Simulation summary

Na2ZnO2 (space group R-3m)
functional: vdW-DF-cx
remark: doubtful: it includes the strain energy of another functional's geometry
ΔE_f: -1.18 eV per atom
observed: Na2ZnO2 (phase not stated): formation enthalpy = -188 kcal/mol (298 K)

MgHg5S3Se3 (space group P3m1)
functional: LDA
V/N: 26.1 Å³ per atom

Pb2Cs2I4ClBr (space group Amm2)
functional: BEEF-vdW
reciprocal of the direction-averaged inverse hole effective mass: 0.265 m₀

Na2TlPSe4 (space group I-42m), at 4 GPa
functional: r²SCAN
change in cell volume: -12.71 %

NiAs-type scandium monotelluride (space group P63/mmc), -1% uniaxial strain parallel to [1-100]
functional: LDA
lowest zone-centre optic mode frequency (negative when imaginary): 124.2 cm-1

ZnCu3 (space group P4/mmm)
functional: r²SCAN
electronic density of states near the Fermi level (within about 0.2 eV): 0.281 states/eV per atom
⟨v_F⟩: 10.07 10⁵ m/s
isotropically averaged Drude plasma energy: 8.906 eV
Drude ħω_p (ab-plane component): 8.926 eV
intraband plasma frequency ω_p (E ∥ c): 8.867 eV
directionally averaged resistivity–mean free path product: 7.161 10⁻¹⁶ Ω m²

Ga2SeTe2 (space group R-3m)
functional: LDA
remark: doubtful: it includes the strain energy of another functional's geometry
ΔE_f: -0.16 eV per atom

GdSrO4 (space group Cm), same cell size and shape as SrLaO4
functional: r²SCAN
remark: doubtful: the cells may be in different spin or electronic states, so their differences needn't come from the stated change; without LO-TO splitting
maximum zone-center phonon frequency (no LO-TO splitting): 1168 cm-1

TiWP2 (space group P-3m1)
functional: HSE06
Debye temperature (elastic): 554.8 K

Mn2Fr2BrCl5 (space group Amm2)
functional: MVS
remark: not the ground state
magnetization M: 1.00 μ_B/atom

FeIr4 (space group I4/m)
functional: HISS
remark: not the ground state
electronic density of states near the Fermi level (within about 0.4 eV): 0.440 states/eV per atom
spin polarisation in the vicinity of the Fermi level: -0.17 %
maximum spin magnetic moment on a single atom: 3.714 Bohr magnetons

ZrBi2MgO6 (space group R-3)
functional: r²SCAN
total (electronic + ionic) dielectric constant: 55.7